Crystal & Space group & System & Theory & Remark & Result \\
\hline
Ti8CN3 & C222 & at 12 GPa & LDA & - & electronic DOS in a window of about ±0.4 eV centered on the Fermi energy 0.501 states/eV per atom \\
HfTiSi2 & Pmc21 & -3% uniaxial strain along [010], other dimensions held & WC & - & electronic DOS in a window of about ±0.2 eV centered on the Fermi energy 0.250 states/eV per atom \\
In2AlAsSb2 & P3m1 & +1% biaxial strain in the (0001) plane & r²SCAN & - & E$_{strain}$ 2.060 meV per atom; mean in-plane stress (negative in compression) 1.059 GPa \\
orthorhombic Co$_{3}$Ir & Pmm2 & - & GGA-PBEsol & - & atomic volume 11.5 Å^3/atom \\
In$_{3}$GaSe$_{3}$S & - & 2D form, +2.4% equibiaxial in-plane strain & vdW-DF2 & doubtful & electron affinity (EA) 4.90 eV \\
orthorhombic BaSrZr$_{2}$O$_{6}$ & Pmm2 & uniaxial strain ∥ [010]: -1.5%, transverse dimensions constant & r²SCAN & doubtful & hole eff. mass (directional harmonic avg.) 1.361 m_e \\
rhombohedral ordered Sn$_{0.3}$Si$_{0.7}$ & R3m & (0001)-plane biaxial strain: -3% & GGA-PBEsol & - & lattice strain Δd/d$_{0}$ of the (0001) planes 1.599 % \\
NiSnO$_{2}$Cl$_{2}$ & - & 2D form, uniaxially strained by +1.5% along a shortest lattice vector, transverse dimensions unchanged & revPBE & - & net magnetization 0.33 μ_B/atom \\